First-principles data

Compound, Case, Method, Remark, Local cation–anion polar displacement normal to the interface at cation plane 13 [angstrom], Local cation–anion polar displacement normal to the interface at cation plane 14 [angstrom], Local cation–anion polar displacement normal to the interface at cation plane 15 [angstrom], Local cation–anion polar displacement normal to the interface at cation plane 16 [angstrom], Local cation–anion polar displacement normal to the interface at cation plane 17 [angstrom]
"tetragonal-phase (P4mm) BaTiO₃ (001) capacitor with a SrO-ended SrRuO₃(001) lower electrode and a Pt(001) upper electrode, shorted", "17 cation planes thick, ending in TiO2, cubic perovskite SrRuO3 and fcc Pt strained to fit the film, abrupt single-domain model, polarized away from the top interface, reached by spontaneous reversal from the opposite polarity, planes counted from the interface that the polarization points away from", r2SCAN+rVV10, not checked against measurements, 0.13, 0.11, 0.13, 0.12, 0.09